First-principles data

Compound  Space group  Theory  Computed minimum vertical band gap [eV]
W3MoSe4Te4  Pmm2  DFT (LDA)  0.930